First-principles data

La3PtIn (C2/m); r²SCAN; plasma energy ħω_p 2.28 eV; RMS Fermi velocity 2.74 ×10⁵ m/s; ρλ 28.1 ×10⁻¹⁶ Ω m²; min. plasma freq. 1.93 eV; maximum plasma frequency 2.51 eV; ρλ product along the best axis 23.8 ×10⁻¹⁶ Ω m²
NbRu4Ga3 (Pmmm); r²SCAN; plasma energy ħω_p 4.35 eV; RMS Fermi velocity 4.82 ×10⁵ m/s; ρλ 13.3 ×10⁻¹⁶ Ω m²; min. plasma freq. 3.45 eV; maximum plasma frequency 5.29 eV; ρλ product along the best axis 9.55 ×10⁻¹⁶ Ω m²
In2AsSe (R-3m); r²SCAN; plasma energy ħω_p 5.80 eV; RMS Fermi velocity 12.5 ×10⁵ m/s; ρλ 18.7 ×10⁻¹⁶ Ω m²; min. plasma freq. 5.49 eV; maximum plasma frequency 5.95 eV; ρλ product along the best axis 17.8 ×10⁻¹⁶ Ω m²
SrPt3Sn2 (P6/mmm); r²SCAN; plasma energy ħω_p 5.04 eV; RMS Fermi velocity 4.87 ×10⁵ m/s; ρλ 12.1 ×10⁻¹⁶ Ω m²; min. plasma freq. 3.77 eV; maximum plasma frequency 6.91 eV; ρλ product along the best axis 7.32 ×10⁻¹⁶ Ω m²
ordered LaIr2Sb0.5As1.5 (P-4m2); r²SCAN; plasma energy ħω_p 3.21 eV; RMS Fermi velocity 4.26 ×10⁵ m/s; ρλ 21.9 ×10⁻¹⁶ Ω m²; min. plasma freq. 3.19 eV; maximum plasma frequency 3.22 eV; ρλ product along the best axis 20.3 ×10⁻¹⁶ Ω m²
cubic Laves phase ScFe2; r²SCAN; plasma energy ħω_p 3.56 eV; RMS Fermi velocity 3.35 ×10⁵ m/s; ρλ 15.1 ×10⁻¹⁶ Ω m²; transport spin polarisation 39 %
MgRh4Sn6 (I-42m); r²SCAN; plasma energy ħω_p 3.00 eV; RMS Fermi velocity 5.40 ×10⁵ m/s; ρλ 33.1 ×10⁻¹⁶ Ω m²; min. plasma freq. 2.19 eV; maximum plasma frequency 3.33 eV; ρλ product along the best axis 27.7 ×10⁻¹⁶ Ω m²
CuP (Cmcm); r²SCAN; plasma energy ħω_p 5.95 eV; RMS Fermi velocity 8.30 ×10⁵ m/s; ρλ 12.2 ×10⁻¹⁶ Ω m²; min. plasma freq. 5.41 eV; maximum plasma frequency 6.59 eV; ρλ product along the best axis 10.6 ×10⁻¹⁶ Ω m²
La3FeBi (R3m); r²SCAN+rVV10; plasma energy ħω_p 4.43 eV; RMS Fermi velocity 5.38 ×10⁵ m/s; ρλ 13.8 ×10⁻¹⁶ Ω m²; min. plasma freq. 4.42 eV; maximum plasma frequency 4.44 eV; ρλ product along the best axis 13.7 ×10⁻¹⁶ Ω m²
TiNiSn (Pnma); r²SCAN; plasma energy ħω_p 2.08 eV; RMS Fermi velocity 2.04 ×10⁵ m/s; ρλ 24.4 ×10⁻¹⁶ Ω m²; min. plasma freq. 1.92 eV; maximum plasma frequency 2.26 eV; ρλ product along the best axis 20.6 ×10⁻¹⁶ Ω m²
Sc5Zn24 (I-43m); r²SCAN; plasma energy ħω_p 3.05 eV; RMS Fermi velocity 4.50 ×10⁵ m/s; ρλ 28.2 ×10⁻¹⁶ Ω m²
Ti2Zn2GaAl (P-6m2); r²SCAN; plasma energy ħω_p 2.78 eV; RMS Fermi velocity 3.60 ×10⁵ m/s; ρλ 24.6 ×10⁻¹⁶ Ω m²; min. plasma freq. 2.07 eV; maximum plasma frequency 3.82 eV; ρλ product along the best axis 13.9 ×10⁻¹⁶ Ω m²